crystal & symmetry & system & method & volume [Å³/atom] \\
\hline
MgHg$_{4}$STe$_{4}$ & Imm2 & under uniaxial strain of -1% in the [001] direction & MACE-MPA-0 (machine-learned potential) & 34.2 \\
AgNi2AlO4 & I-42m & +2.4% biaxial strain in the (110) plane & BEEF-vdW & 12.5 \\